Calculated properties

crystal & space group & case & functional & remark & result \\
\hline
In2Ga2P2SbAs & P2 & - & MACE-MPA-0 (machine-learned potential) & - & polycrystalline longitudinal sound velocity 4.390 km/s; polycrystalline transverse sound velocity 2.339 km/s; Debye temperature derived from elastic moduli 260.7 K \\
Co4Mn3Fe & Im-3m & - & MEAM (force field) & without LO-TO splitting & highest-frequency Γ mode without LO–TO splitting 307 1/cm \\
ordered Sn0.5Ge0.5Se0.75Te0.25 & Pm & under uniaxial strain of +4.5% in the [010] direction, other dimensions fixed & DD-RSH-CAM & - & computed band gap 1.1 eV \\
HfTaNi6 & P-6m2 & - & MS1 & - & formation energy -0.4 eV per atom \\
β-trisilicon tetranitride & - & under uniaxial strain of -2.25% in the [11-20] direction & GGA-PBEsol & - & strain energy 5.116 meV atom⁻¹; uniaxial tensile stress (negative in compression) -6.840 GPa \\
BaSr2O3 & P-3m1 & - & r2SCAN meta-GGA & - & average electron effective mass 0.55 m0 \\
BGaAlP3 & P3m1 & - & MACE-MPA-0 (machine-learned potential) & - & C44 37.13 GPa; VRH Poisson's ratio 0.318; Vickers hardness predicted by an empirical model 5.740 GPa; polycrystalline longitudinal sound velocity 6.745 km/s; polycrystalline transverse sound velocity 3.487 km/s; Debye temperature derived from elastic moduli 445.6 K \\
barium zinc oxide & Cmcm & - & GGA-PBEsol & without LO-TO splitting & highest-frequency Γ mode without LO–TO splitting 633 1/cm \\
Al3GaO6 & Pc & - & GGA-PBEsol & - & static dielectric constant ε0 13 \\
Y4Zr3TaAs4 & C2/m & - & r2SCAN meta-GGA & - & mean separation ⟨d⟩ between zirconium and its 8 closest neighbors 2.888 angstrom; mean separation ⟨d⟩ between tantalum and its 8 closest neighbors 2.862 angstrom \\
KLi2VO4 & I-42m & at a pressure of 2.5 GPa & DFT-LDA & - & mean high-frequency relative permittivity 3.304; polarization-averaged long-wavelength refractive index 1.818; Δn (ne − no) 0.046 \\
wurtzite cadmium(II) selenide & P63mc & under uniaxial strain of -0.75% in the [11-20] direction & PET-MAD-S 1.6 (machine-learned potential) & - & strain energy 0.263 meV atom⁻¹; uniaxial tensile stress (negative in compression) -0.368 GPa \\
NaLiS & F-43m & - & GGA-PBEsol & - & VRH Poisson's ratio 0.328; polycrystalline longitudinal sound velocity 5.436 km/s; polycrystalline transverse sound velocity 2.751 km/s; Debye temperature derived from elastic moduli 341.6 K \\
hafnium germanate & I41/a & (001) in-plane biaxial strain of +1.2% & r2SCAN meta-GGA & - & static dielectric constant ε0 17 \\
Na5HBr3F & Cm & - & GGA-PBEsol & - & G_VRH 9.09 GPa; polycrystalline Young's modulus (Hill) 23.92 GPa; VRH Poisson's ratio 0.316; polycrystalline longitudinal sound velocity 3.403 km/s; polycrystalline transverse sound velocity 1.766 km/s \\
Ba4N2HBr & R-3m & - & r2SCAN meta-GGA & - & computed band gap 1.3 eV \\
BaHfBi2O8 & C2/m & - & MACE-MPA-0 (machine-learned potential) & - & bulk modulus B 50 GPa \\
CrCo2Al & I4/mmm & - & HSE06 hybrid DFT & - & atomic volume 11 Å3/atom \\
Al3P2As & Imm2 & (001) in-plane biaxial strain of -1.6% & GGA-PBEsol & - & wavenumber of the lowest-lying optical phonon at the Brillouin zone centre (negative if imaginary) 101.4 1/cm; Tr(κL)/3 at 300 K 40.65 W m⁻¹ K⁻¹; directionally averaged lattice thermal conductivity at 300 K without isotope scattering 40.65 W m⁻¹ K⁻¹ \\
Zr2Ga & P63/mmc & - & GGA-PBEsol & - & electron-phonon resistivity at 300 K 54 micro-ohm cm \\
AgZn2GaO4 & I-42m & - & SevenNet-0 (machine-learned potential) & - & atomic volume 13 Å3/atom \\
Al2ScPd3 & P4/mmm & - & GGA-PBEsol & - & DOS near EF (about ±0.2 eV) 0.477 states/eV per atom; G_VRH 45.14 GPa; polycrystalline Young's modulus (Hill) 123.0 GPa; C11 169.0 GPa; C12 145.5 GPa; C13 121.3 GPa \\
LiSb3O4Cl2 & Amm2 & - & MACE-MPA-0 (machine-learned potential) & - & bulk modulus B 37 GPa \\
BaMg2AgZn & I4mm & - & HSE06 hybrid DFT & - & bulk modulus B 33 GPa \\